First-principles data

TePI in P3m1 / r2SCAN+D3(BJ) (remark: without LO-TO splitting) / maximum zone-center phonon frequency (no LO-TO splitting) 313 cm^-1
CdV2Te4 in C2/m, fixed MgV2Te4 cell / HSE12 / max. atomic spin moment ms 2.288 Bohr magnetons
ScNiF6 in R-3 / PET-OMat-S (machine-learned potential) / softest optical mode frequency at q = 0 (negative if unstable) 100.0 cm^-1
MnAg2AuS4 in I-42m / LDA+SOC / magnetic moment per atom 0.25 Bohr magnetons per atom
Hf2S in P63/mmc, -1.2% uniaxial strain along [11-20] / DFT-r2SCAN / energy relative to the unstrained structure 1.431 meV per atom / stress along the uniaxial loading direction (positive for tension) -1.994 GPa
LiScNiSi in F-43m / Hartree-Fock / aggregate compressional wave velocity VP 6.755 km s⁻¹ / transverse acoustic velocity vT in polycrystalline form 4.046 km s⁻¹ / Debye temperature ΘD from the average sound velocity 550.1 K
Si5C in P3m1 / MACE-MPA-0 (machine-learned potential) (remark: without LO-TO splitting) / maximum zone-center phonon frequency (no LO-TO splitting) 638 cm^-1
LaZrNi4Ga2 in P-6m2 / vdW-DF3-opt2 / electronic DOS in a window of about ±0.2 eV centered on the Fermi energy 0.746 states/eV per atom
AgIn3Sb2Te2 in P-4m2, under biaxial strain of +2% in the (001) plane / DFT-r2SCAN / lattice parameter a 4.701 angstrom / unit-cell parameter c 12.75 angstrom / crystal density 5.608 g/cm^3 / mean nearest-neighbour distance 2.828 angstrom / shortest bond length from In to its first coordination sphere 2.843 angstrom / maximum first-shell bond length around indium 2.866 angstrom
1T-VTe2 in P-3m1, (0001) plane strained biaxially by -4.5%, remaining dimensions unchanged / rVV10 / magnetic moment per atom 0.27 Bohr magnetons per atom
MnNi3S4 in P-43m / DFT-r2SCAN / atomic volume 16.7 Å³/atom
Co4Ni5PtCu2 in I4/mmm / PET-OMat-S (machine-learned potential) / transverse acoustic velocity vT in polycrystalline form 2.931 km s⁻¹ / Debye temperature ΘD from the average sound velocity 432.5 K
ZrW2S6 in C2/m / HSE06+D3(BJ) / atomic volume 18.5 Å³/atom
MgSnSe2 in P3m1 / SevenNet-l3i5 (machine-learned potential) / formation energy -0.75 eV atom⁻¹
ClBr in P21/c / HSE06+D3 (remark: without LO-TO splitting) / maximum zone-center phonon frequency (no LO-TO splitting) 435 cm^-1
SnGeTiO6 in P312, on the lattice of SnGeSiO6 / SOGGA11 / theoretical min. direct gap 3.309 eV
LiHfPtIn in F-43m / DFT-HSE06 / atomic volume 16.8 Å³/atom
ScMnPb in P63/mmc / DFT-HSE06 (remark: doubtful) / atomic volume 22.0 Å³/atom
SrCu2Te2 in P-3m1 / DFT (LDA) / hole effective mass (harmonic mean over directions) 0.203 m₀
Cu3Zn2Al in Cmmm, fixed Au3Zn2Al cell / DFT-HSE06 (remark: without LO-TO splitting) / maximum zone-center phonon frequency (no LO-TO splitting) 194 cm^-1
Mg3SSe2 in Immm / DFT (LDA) / atomic volume 19.2 Å³/atom
Hf2ZrNbN4 in P4mm / DFT-HSE06 / atomic volume 11.4 Å³/atom
Mg3AlGaSe6 in R3m, -1.5% uniaxial strain along [1-100] / HISS+SOC / theoretical band gap Eg 0.68 eV
CaTlSeI in R3m / DFT (LDA) / hole effective mass (harmonic mean over directions) 0.386 m₀ / arithmetic mean of the Voigt and Reuss shear moduli 14.10 GPa / E_Hill 36.47 GPa / elastic constant C11 46.95 GPa / elastic constant C12 20.20 GPa